First-principles data

Ga2InPAs2 [P3m1, trigonal] (+3% biaxial strain in the (0001) plane, other dimensions held) was studied in PBEsol, where its strain-induced change in total energy equals 19.53 meV atom⁻¹ and its mean in-plane stress σ_∥ (positive = tensile) equals 4.229 GPa.
Within r²SCAN, D019 Fe3Ga (+1.5% biaxial strain in the (0001) plane) is found to have a calculated band gap of 0.00 eV.
Within MS0, CaPd5AlGa [I4mm] is found to have a mean atomic volume of 15.6 Å^3/atom.
Hg6STe5 [P3m1] was studied in PBEsol (remark: without LO-TO splitting), where its highest Γ-point phonon frequency equals 239 cm⁻¹.
intermetallic MgScAl6 [P4/mmm, tetragonal] was studied in PET-OMat-S (machine-learned potential), where its lowest optical phonon frequency at Γ (imaginary shown as negative) equals 145.1 cm⁻¹.
Within PBEsol, intermetallic MnCu3Fe6Al6 [C2, monoclinic] (-0.5% biaxial strain in the (010) plane) is found to have a density of electronic states g(E) within roughly 0.4 eV on either side of the Fermi level of 0.976 states/eV per atom, a spin polarization near E_F of -2.89 %, a largest on-site spin moment of 1.949 μB, a strain-induced change in total energy of 0.702 meV atom⁻¹ and a mean in-plane stress σ_∥ (positive = tensile) of -2.025 GPa.
Within PBEsol+SOC, VOI [P2/c, monoclinic] is found to have a largest on-site spin moment of 1.618 μB and a maximum absolute site-resolved orbital moment m_orb of 0.031 μB.
C2H6Cl2SSe [P21] was studied in HSE06+BSE, where its exciton binding energy (lowest direct state) equals 1.894 eV and its first bright exciton energy E_X equals 3.185 eV.
intermetallic Ti4W5 [I4/mmm, tetragonal] (+2.4% uniaxial strain along [100]) was studied in EAM (force field), where its mean atomic volume equals 16.7 Å^3/atom.
Hf6GeAs2 [P-62m, hexagonal] (P-62m order with 50% unlike pairs) was studied in HSE06, where its calculated band gap equals 0.00 eV.
Within LAK, the lutetium gallium aluminum phosphide LuGa2Al4P7 [Imm2, orthorhombic] (at 1 GPa) is found to have a calculated band gap of 1.53 eV.
H8N2ClF [F-43m, cubic] (at 5 GPa) was studied in PET-MAD-S 1.6+D3(BJ) (machine-learned potential), where its mean atomic volume equals 6.8 Å^3/atom.
Within r²SCAN, intermetallic CoAu2Ga2 [P3m1, trigonal] is found to have a net spin moment of 0.33 μB/atom.
Within SevenNet-l3i5 (machine-learned potential), Mn2CuSi [F-43m] is found to have a lowest optical phonon frequency at Γ (imaginary shown as negative) of 121.1 cm⁻¹.
Within TPSS, Ga8P7Sb [I-42m] (-0.8% biaxial strain in the (001) plane) is found to have an electron band mass of 0.35 m₀.
Within HSE06, K2NiF4-type Ca2GeO4 (-0.75% biaxial strain in the (001) plane) is found to have a calculated band gap of 5.21 eV.
Within r2SCAN-L, VSCl [C2/m, monoclinic] (-2.4% uniaxial strain along [010], other dimensions held) (remark: doubtful: the average over energy may be far from the value at the Fermi level itself, and can even change the other way) is found to have a density of electronic states g(E) within roughly 0.2 eV on either side of the Fermi level of 0.682 states/eV per atom.
Within M05-2X, SrSiF6 [R-3, rhombohedral] is found to have a calculated band gap of 13.46 eV.
Within mBEEF, a 2D slab of Nb2S3Te (+0.8% uniaxial strain along a shortest lattice vector) (remark: doubtful) is found to have a work function Φ of 6.13 eV.
C8H10N2O6 [P1, triclinic] was studied in r2SCAN+rVV10, where its calculated E_g^dir equals 3.215 eV.
Ta3W2Ru [Cmmm] was studied in r²SCAN, where its calculated band gap equals 0.00 eV.
BaNiCu2 [R3m] (+2% biaxial strain in the (0001) plane) was studied in M11-L, where its calculated band gap equals 0.00 eV.
Within SevenNet-l3i5 (machine-learned potential), the aluminum gallium bromide AlGaBr6 [Fm-3m, cubic] is found to have a mean atomic volume of 34.8 Å^3/atom.
the barium lithium silicide BaLiSi [P63/mmc, hexagonal] was studied in PBEsol (remark: without LO-TO splitting), where its highest Γ-point phonon frequency equals 315 cm⁻¹.
Within vdW-DF-cx, Ba4SbTe2I [I4/mmm, tetragonal] is found to have a ΔE_f of -1.81 eV per atom.
Within HSE06, Hf4Rh4Sb3As [P-43m, cubic] is found to have a calculated band gap of 1.49 eV.
Within PBEsol, Nb4B2GeSe [P-6m2, hexagonal] is found to have a mean atomic volume of 14.6 Å^3/atom.
intermetallic Ti7Ni6 [R-3m, rhombohedral] (+0.75% biaxial strain in the (0001) plane) was studied in HSE06, where its calculated band gap equals 0.00 eV.
Within r²SCAN, the zirconium niobium oxide ZrNbO4 [Pmmm, orthorhombic] is found to have a density of electronic states g(E) within roughly 0.4 eV on either side of the Fermi level of 0.418 states/eV per atom.
the calcium rhodium zinc oxide Ca2RhZnO6 [C2/m, monoclinic] (at 10 GPa) was studied in r²SCAN, where its unit-cell parameter a equals 9.229 angstrom, its lattice parameter c equals 5.455 angstrom, its D_calc equals 5.243 g cm⁻³, its average nearest-neighbour interatomic distance equals 1.984 angstrom, its min. Rh–1NN distance equals 1.903 angstrom and its longest Rh–neighbour distance in the first coordination sphere equals 1.906 angstrom.
intermetallic VAg3 [Pm-3m, cubic] was studied in WC, where its Debye temperature Θ_D from the average sound velocity equals 241.8 K.
Within MACE-MPA-0 (machine-learned potential), KSmSe2 [R-3m] is found to have a mean atomic volume of 31.1 Å^3/atom.